[DFT-r2SCAN] VCrIrPt (Pmmm, orthorhombic): mean Bader basin volume (V) = 9.3 Å³, mean Bader basin volume (Cr) = 9.8 Å³, mean Bader basin volume (Ir) = 18.2 Å³, mean Bader basin volume (Pt) = 18.3 Å³
[r²SCAN+rVV10] C14H19NO4 (P21, monoclinic): mean Bader basin volume (C) = 9.0 Å³, mean Bader basin volume (H) = 6.1 Å³, mean Bader basin volume (O) = 17.4 Å³, mean Bader basin volume (N) = 12.8 Å³
[DFT-r2SCAN] Ca3NiP2 (Pnma): mean Bader basin volume (Ca) = 14.6 Å³, mean Bader basin volume (Ni) = 18.6 Å³, mean Bader basin volume (P) = 33.1 Å³
[DFT-r2SCAN] Ag2MgP2S6 (C2/c, monoclinic): mean Bader basin volume (Ag) = 21.9 Å³, mean Bader basin volume (Mg) = 5.9 Å³, mean Bader basin volume (P) = 11.4 Å³, mean Bader basin volume (S) = 27.4 Å³
[r²SCAN+U+rVV10] Na6CoBr6Cl2 (R-3m, rhombohedral): mean Bader basin volume (Na) = 9.3 Å³, mean Bader basin volume (Co) = 11.9 Å³, mean Bader basin volume (Br) = 39.1 Å³, mean Bader basin volume (Cl) = 36.1 Å³
[r²SCAN+rVV10] C14H12Br2HgN2O4 (C2/c, monoclinic): mean Bader basin volume (N) = 13.7 Å³, mean Bader basin volume (H) = 6.4 Å³, mean Bader basin volume (Hg) = 23.8 Å³, mean Bader basin volume (C) = 9.0 Å³, mean Bader basin volume (O) = 15.7 Å³, mean Bader basin volume (Br) = 38.4 Å³
[DFT-r2SCAN] TaNb6Rh (Amm2): mean Bader basin volume (Ta) = 17.6 Å³, mean Bader basin volume (Nb) = 16.9 Å³, mean Bader basin volume (Rh) = 20.3 Å³
[DFT-r2SCAN] Zr2CoP (Amm2, orthorhombic): mean Bader basin volume (Zr) = 14.7 Å³, mean Bader basin volume (Co) = 17.4 Å³, mean Bader basin volume (P) = 20.5 Å³
[r²SCAN+U] Ca2BiMnO6 (Cmc21): mean Bader basin volume (Ca) = 12.0 Å³, mean Bader basin volume (Bi) = 20.1 Å³, mean Bader basin volume (Mn) = 8.0 Å³, mean Bader basin volume (O) = 15.5 Å³
[r²SCAN+U+rVV10] Mn(HSO4)2·H2O (P21/c, monoclinic): mean Bader basin volume (Mn) = 9.9 Å³, mean Bader basin volume (H) = 1.6 Å³, mean Bader basin volume (S) = 3.6 Å³, mean Bader basin volume (O) = 15.3 Å³
[DFT-r2SCAN] Li5Cu(PO4)2 (Pm, monoclinic): mean Bader basin volume (Li) = 3.0 Å³, mean Bader basin volume (Cu) = 13.3 Å³, mean Bader basin volume (P) = 2.8 Å³, mean Bader basin volume (O) = 15.4 Å³
[r²SCAN+rVV10] arsenolamprite (As): mean Bader basin volume (As) = 23.5 Å³
[DFT-r2SCAN] Rb6PaO6 (R-3): mean Bader basin volume (Rb) = 26.7 Å³, mean Bader basin volume (Pa) = 15.9 Å³, mean Bader basin volume (O) = 17.7 Å³
[r²SCAN+U+rVV10] Cs2TlMnBr6 (Fm-3m, cubic): mean Bader basin volume (Cs) = 40.2 Å³, mean Bader basin volume (Tl) = 24.1 Å³, mean Bader basin volume (Mn) = 11.5 Å³, mean Bader basin volume (Br) = 37.9 Å³
[DFT-r2SCAN] YCu2Ga (P63/mmc): mean Bader basin volume (Y) = 15.3 Å³, mean Bader basin volume (Cu) = 17.1 Å³, mean Bader basin volume (Ga) = 18.7 Å³
[r²SCAN+rVV10] Fr2PCl7 (Fm-3m, cubic): mean Bader basin volume (Fr) = 42.2 Å³, mean Bader basin volume (P) = 8.0 Å³, mean Bader basin volume (Cl) = 28.2 Å³